Calculated properties

CCSD(T)//ωB97X-D3(BJ) predicts that CF3CH2⁻ formation by electron attachment to gas-phase OCH2CF3 with loss of a neutral oxygen atom (parent molecule: 2,2,2-trifluoroethoxyl radical) (remark: not checked against measurements) has a thermochemical reaction threshold ΔE(0 K) of 2.39 eV.
B2GP-PLYP-D3(BJ)//ωB97X-D3(BJ) predicts that the gas-phase dissociative ionization e⁻ + BHEt2 → BHEt⁺ + C2H5 + 2 e⁻ (remark: not checked against measurements) has a thermochemical reaction threshold ΔE(0 K) of 10.99 eV.